First-principles data

formula  symmetry  case  theory  remark  energy of formation [eV]
BrClV  Cm, no. 8  neutral chlorine antisite on the bromine site, 36-atom cell, from the pure elements  r²SCAN+D3(BJ)  doubtful: it includes the strain energy of another functional's geometry  -0.5